Calculated properties

* hydroxylated α-Al2O3(1-102) surface with 4.1 terminal and 4.1 bridging OH groups per nm², band of the O-H stretch of OH bonded to Al (one mode per cell) at the reacting site before the step O-H* + SiMe3(NMe2) → O-SiMe3* + HNMe2, simulation cell of 1.2 nm²: r2SCAN+rVV10 (remark: not checked against measurements) infrared intensity (per cell, field normal to the surface) 16 km/mol
* gallium zinc oxide (amorphous, 5 Ga per 1 Zn), O atom (bonded to 2 Ga at 1.77 Å), melt-quench model no. 3, without defects: r2SCAN with semicore states (remark: such values missed their lab check; a learned potential made the glass) quadrupole coupling C_Q of ¹⁷O 5.40 MHz
* carbon on the oxygen site with added hydrogen near the interface of a-HfO2 on a-InGaZnO4, depth in a-InGaZnO4 = 3.7 Å, relative to interface 2: HSE06 hybrid DFT (remark: one site in one model; a metastable level; the glass itself may hold the carrier; includes a wider rearrangement of the stack; this method missed its lab check) transition level above valence band of amorphous InGaZnO4 (+4/+3) 1.66 eV
* fluorinated monoclinic HfO2(001), with 7.6 bridging F per nm², recoil ejection of Hf from the surface, kick 50° from the outward normal at a random open azimuth to the Hf atom, which has 4 Hf-O and 2 Hf-F bonds to the surface and lies 1.13 Å below the highest atom, 1.06 nm² cell at 0 K: PBEsol on r2SCAN geometries (remark: not checked against measurements) frozen-atom removal energy (to take neutral Hf far away with every atom frozen) 25.34 eV
* Al7BN8 (Cm, #8), Ir-on-Al substitution, alloy with ordered site occupancy, 4b crystallographic site with 4 adjacent nitrogen atoms, 1.90 Å away on average: DD-RSH-CAM distance from the Ir atom to its nearest neighbour, N (charge -2) 2.09 Å, displacement of the Ir atom from the lattice site (charge -2) 0.50 Å, distance from the Ir atom to its nearest neighbour, N (charge -3) 2.10 Å, displacement of the Ir atom from the lattice site (charge -3) 0.57 Å, distance from the Ir atom to its nearest neighbour, N (charge -4) 2.11 Å, displacement of the Ir atom from the lattice site (charge -4) 0.70 Å
* amorphous Ga-Zn oxide (Ga:Zn = 1:2), Zn atom (bonded to 4 O; 4.00 Å from the defect) at an O vacancy holding one H (charge -1; as H on metal; the missing O was bonded to 1 Ga and 2 Zn; nearest metals Zn at 1.4 Å, Ga at 1.6 Å, Zn at 2.3 Å, Zn at 3.2 Å and Zn at 3.3 Å): r2SCAN meta-GGA (remark: not checked against measurements; a learned potential made the glass; metals trap two of the electrons, and in HSE06 such forms are almost never as stable as charge +1; without the cell's charged background, about 0.2 eV higher per unit of positive charge; with the core hole its sign may differ) initial-state Zn 1s binding-energy shift (relative to its element's mean in the defect-free film) -0.23 eV, initial-state Zn 1s binding-energy shift (relative to the same atom without the defect) 0.09 eV
* ZnMgSe2 (P-4m2, #115), Er-on-Mg substitution, ordered alloy, Er and Mg chemical potentials of 0 and 0 eV, respectively, referenced to the pure elements: r2SCAN+rVV10 with HSE06 band edges (remark: the guest's 4f shell is frozen; not checked against measurements) formation energy with Fermi level at valence band top (charge +1) -2.33 eV, formation energy with Fermi level at valence band top (charge -1) 3.78 eV, formation energy with Fermi level in mid gap -0.86 eV
* (101) surface of α-cristobalite SiO2 with 4.9 Q³ silanols/nm², band of the antisymmetric deformation of CH3 bonded to Si (6 modes per cell) at the reacting site before the step O-SiMe3* + ZrCp(NMe2)3 → O-Zr(C5H5)(NMe2)2* + SiMe3(NMe2) (earlier: SiMe3(NMe2) binds at O-H and loses NMe2 as HNMe2), simulation cell of 1.6 nm²: r2SCAN+rVV10 (remark: such values missed their lab check in r2SCAN+rVV10) harmonic wavenumber (intensity-weighted mean) 1455 cm-1, harmonic wavenumber with D in place of H 1049 cm-1
* 4H-carborundum, Re-on-Si substitution, 4H polytype, charge 0, spin 1/2, on the hexagonal site of Si, about Cs symmetry, nucleus: Si with 4 C at 1.88 to 1.89 Å, 3.14 Å from the atom with the most spin, mean of 2 alike: r2SCAN on HSE06 geometries (remark: a mean over unlike nuclei or directions) net spin on the atom (in its Voronoi cell) 0.007 electrons
* thermal ALD of IrSi on Si-terminated IrSi(011) (axes b < a < c) from Ir(C2H4)2Cp, then SiCl4, then H2, doses: 10 Pa for 2 s then 100 Pa for 10 s then 100 Pa for 10 s, with 5 s purges: a mean-field microkinetic model on rev-vdW-DF2 (worse than guessing on published processes) (remark: this model missed its lab check; growth from the precursor alone may be false; the model has no sink for the precursor's carbon, so any that stays limits growth; self-limited growth, off the film's composition, with solid C favoured) net Ir growth per cycle (300 °C) 1.6 atoms/nm²
* Ag atom occupying an W site in amorphous W39Si23N38, site-averaged: PBEsol on r2SCAN geometries (remark: not checked against measurements; a learned potential made the glass; sites were chosen for an easy hop of the host's atom) barrier to hop into a neighbouring W vacancy 1.14 eV
* amorphous 1:3:2 indium-gallium-zinc oxide, Ga atom (neighbours O at 1.78, 1.82 and 1.83 Å; nearest metal Zn at 2.65 Å; 1.9 Å from the defect) at an O vacancy with one H 4.2 Å away (charge 0; as H on metal; the missing O was bonded to 2 In and 1 Ga; the metals nearest to the vacant site are Ga at 1.9 Å, Zn at 1.9 Å, Zn at 2.3 Å, In at 3.1 Å and Ga at 3.8 Å): LAK on r2SCAN geometries (remark: a learned potential made the glass; this form is never the stable one in HSE06) net s spin on the atom (in its PAW sphere) 0.030 electrons, net p spin on the atom (in its PAW sphere) 0.049 electrons, net d spin on the atom (in its PAW sphere) 0.016 electrons